DFT results

According to PBEsol, La3OSc in Pm-3m has a resistivity ρ at 300 K of 26 uOhm cm.
At the r2SCAN level, BiIrS in P213 shows a lowest zone-centre optic mode frequency (negative when imaginary) of 85.18 cm-1, a ⟨ε∞⟩ of 19.40, a zero-frequency electronic refractive index (directional average) of 4.405 and a birefringence Δn (ne − no) of 0.000.
According to BLYP, NNi3Sn in Pm-3m ((111) biaxial strain, ε∥ = +3%, ε⊥ = 0) has an electronic density of states near the Fermi level (within about 0.2 eV) of 0.994 states/eV per atom, a total energy per atom referenced to zero strain of 19.49 meV atom⁻¹ and an avg. in-plane stress (+ = tension) of 7.720 GPa.
At the LC-ωPBE level, KLaGe2O6 in Imm2 (remark: doubtful: the cell is unstable against strain in DFT) shows a bulk elastic modulus of 223 GPa.
At the AM05 level, PdPt3Zn4 in P4/mmm shows an electronic density of states near the Fermi level (within about 0.2 eV) of 0.197 states/eV per atom.
At the rVV10 level, BeC8Mg3 in Immm (remark: doubtful: the cell and its end members may not have kept one structure) shows a mixing energy relative to MgC2 and BeC2 in the P42/mnm structure of 71.51 meV atom⁻¹.
According to r²SCAN+SOC, InLaPt4 in F-43m has an electronic density of states near the Fermi level (within about 0.2 eV) of 0.409 states/eV per atom.
At the r2SCAN level, HfMn6Ta3Zr2 in Cmmm shows an E_f of 0.0 eV per atom.
At the PBEsol level, AlNi2Y in P63/mmc shows an E_f of -0.6 eV per atom.
According to PBEsol, C2N4NbTa5 in Amm2 has a bulk elastic modulus of 310 GPa.
At the PBEsol level, CuGa4InY in P4/mmm shows an elastic tensor component C33 of 143.4 GPa, an elastic tensor component C44 of 20.91 GPa, a Poisson's ratio (Voigt–Reuss–Hill average) of 0.329, a longitudinal wave velocity of the polycrystalline aggregate of 4.105 km s⁻¹, an aggregate shear-wave velocity VS of 2.074 km s⁻¹ and a θD from elastic constants of 261.8 K.
According to optB86b-vdW, AuGeLaY in Amm2 has a V/N of 25 Å³/atom.
At the r2SCAN level, TaZn3 in P-6m2 shows a resistivity ρ at 300 K of 26 uOhm cm.
At the HSE06 level, CsIrSe2 in R3m shows a calculated lowest direct band-gap energy E_dir of 2.182 eV.
At the r²SCAN+SOC level, CaLaPt4 in Immm shows an E_f of -0.9 eV per atom.
According to LDA, L21 Fe2GaMn in Fm-3m (remark: not the ground state) has a magnetic moment per atom of 0.5 μB/atom.